Simulation summary

Formula & Space group & Functional & Volume [Å³/atom] \\
\hline
tetragonal Eu$_{3}$Mg$_{4}$Y & P4/mmm, tetragonal & SevenNet-l3i5 (machine-learned potential) & 31.4 \\
cubic Ba$_{2}$IrS$_{6}$ & Fm-3m, cubic & r2SCAN & 22.6 \\